Simulation summary

* BiIn₂SbTe₆ (Pm): rVV10 lowest optical phonon at the zone centre (negative if imaginary) 28.73 cm⁻¹